[transition-state theory on optB88-vdW//r2SCAN+rVV10] wurtzite-structure (B4) CoO(0001) with 5.7 bridging OH per nm², standing in for the native oxide of cobalt, reaction Ru(cymene)(chd) → C16H21Ru* + H* (by C-H scission, and then H2O leaves to the gas, taking the surface's OH with it; Ru(cymene)(chd) = (1,3-cyclohexadiene)(p-cymene)ruthenium), in-plane cell area 1.40 nm², pressure of the gas 10 Pa (remark: r2SCAN+rVV10 missed its lab check on sticking probabilities; a lower path may exist; this method nearly closes the oxide's gap; with estimated vibrations): k_B T² d ln k/dT for the reaction from the adsorbed state at 250 °C = 1.25 eV, log10 of the rate constant from the adsorbed state in s⁻¹ at 250 °C = 0.1, log10(k_−1/s⁻¹) for the reverse step at 250 °C = 7.7, log10 γ (γ = reaction probability per collision) at 250 °C = -6.9
[transition-state theory on r2SCAN+rVV10] bare Ru(0001), reaction Ru(tmm)(CO)3 → Ru(tmm)(CO)2* + CO* (Ru(tmm)(CO)3 = tricarbonyl(trimethylenemethane)ruthenium) at a full inhibitor layer of benzoic acid (bound by PhCOOH → C7H5O2* + ½ H2; 1.9 per nm²), 1.57 nm² cell, gas at 10 Pa (remark: not checked against measurements; from a constrained structure, not a true saddle; the inhibitors move aside, over an unknown barrier; the top is only an upper limit; the top may be a constrained point on the way into the layer; with estimated vibrations): log10(r_net / s⁻¹) per site at 150 °C, competing reactions neglected = -13.4, log10(r_net / s⁻¹) per site at 250 °C, competing reactions neglected = -11.0, log10(r_net / s⁻¹) per site at 350 °C, competing reactions neglected = -9.4
[transition-state theory on ωB97M-V//r2SCAN+rVV10] non-crystalline HfO₂ with 6.7 surface OH groups per square nanometer, reaction GeCl4 → GeCl3* + Cl*, in-plane cell area 1.19 nm², pressure of the gas 10 Pa (remark: r2SCAN+rVV10 missed its lab check on sticking probabilities; a higher saddle may lie on the way; a lower path may exist; one patch of a glass that a learned potential made; the product can fall back, so it assumes a further step that takes 1 s; with estimated vibrations): log10(r_net / s⁻¹) per site at 150 °C, competing reactions neglected = 2.4, log10(r_net / s⁻¹) per site at 250 °C, competing reactions neglected = -0.1, log10(r_net / s⁻¹) per site at 350 °C, competing reactions neglected = -2.3, log10(r_net / s⁻¹) per site at 450 °C, competing reactions neglected = -3.9
[transition-state theory on r2SCAN+rVV10] bare TiN(100) surface, reaction [C6H6N]* + WCl5 → Cl* + [C6H6N]WCl4 at a full inhibitor layer of aniline (bound by aniline → C6H6N* + ½ H2; 4.5 per nm²), in-plane cell area 1.78 nm², pressure of the gas 10 Pa (remark: not checked against measurements; from a constrained structure, not a true saddle; its electronic state is in doubt; the adsorbed precursor is ionized, so this holds only at about one per cell; the top may be a constrained point on the way into the layer; with estimated vibrations): k_B T² d ln k/dT for the reaction from the adsorbed state at 400 °C = 1.69 eV, log₁₀ of the Arrhenius prefactor for the surface reaction starting from the adsorbed state, in s⁻¹, at 400 °C = 11.0, log10 of the rate constant from the adsorbed state in s⁻¹ at 400 °C = -1.7
[transition-state theory on r2SCAN+rVV10] 0.50 ML O/W(110) in the (2×1) phase (3-fold hollow sites), reaction Ru(EtCp)2 → Ru(EtCp)* + EtCp* (Ru(EtCp)2 = bis(ethylcyclopentadienyl)ruthenium), in-plane cell area 1.13 nm², pressure of the gas 10 Pa (remark: this method missed its lab check on sticking probabilities; the saddle covers only part of the step; with estimated vibrations): log10(r_net / s⁻¹) per site at 150 °C, competing reactions neglected = -3.6, log10(r_net / s⁻¹) per site at 250 °C, competing reactions neglected = -3.1, log10(r_net / s⁻¹) per site at 350 °C, competing reactions neglected = -2.7, log10(r_net / s⁻¹) per site at 450 °C, competing reactions neglected = -2.4
[transition-state theory on r2SCAN+rVV10] Cu2O(100) with 5.6 bridging OH per nm² (a model of copper's native oxide), reaction O-H* + hexyne → O-(hexyne·H)* (with one of the surface's O pulled off it and onto the C; hexyne = 3-hexyne), 1.43 nm² cell, gas at 10 Pa (remark: this method missed its lab check on sticking probabilities; a lower path may exist): log10(r_net / s⁻¹) per site at 150 °C, competing reactions neglected = -6.9, log10(r_net / s⁻¹) per site at 250 °C, competing reactions neglected = -5.9, log10(r_net / s⁻¹) per site at 350 °C, competing reactions neglected = -5.1, log10(r_net / s⁻¹) per site at 450 °C, competing reactions neglected = -4.6
[transition-state theory on HSE06-D3(BJ)//r2SCAN+rVV10] hydroxylated h-La₂O₃(0001) with 10.0 OH nm⁻², reaction HfCl4 → HfCl3* + Cl* at a full inhibitor layer of aniline (bound by aniline + OH* → C6H6N* + H2O; 3.3 per nm²), in-plane cell area 1.20 nm², pressure of the gas 10 Pa (remark: not checked against measurements; from a constrained structure, not a true saddle; other bonds change too; the slab has a lower form; the surface has many forms, and lower ones may exist; the top may be a constrained point on the way into the layer; with estimated vibrations): log10 of the rate constant from the adsorbed state in s⁻¹ at 250 °C = 6.0
[rev-vdW-DF2//r2SCAN+rVV10] amorphous Si3N4 with 4.3 NH2 and 4.3 NH per nm², reaction N-H* + Ru(EtCp)2 → N-Ru(EtCp)* + EtCpH (Ru(EtCp)2 = bis(ethylcyclopentadienyl)ruthenium) at a full inhibitor layer of (3-aminopropyl)triethoxysilane (bound by APTES → SiC9H22NO3* + H*; 1.7 per nm²), less one molecule per cell,, 1.16 nm² cell (remark: not checked against measurements; its edge-sharing tetrahedra may be unusually reactive; one patch of a glass that a learned potential made; the slab has a lower form): energy of the adsorbed products relative to the separated reactants = 1.10 eV